Crystal; Space group; System; Theory; Quadrupole coupling constant of ⁶⁷Zn [MHz]; Site spin magnetisation (Voronoi-cell integration) [electrons]
wurtzite zinc oxide; P6₃mc; carbon on the oxygen site (C(O)), charge -1, spin 1/2, about C1 symmetry, nucleus: Zn with 1 C at 1.95 Å and 3 O at 1.99 to 2.03 Å, 1.95 Å from the atom with the most spin; DD-PBE0 on HSE06 geometries; -19.7; 0.050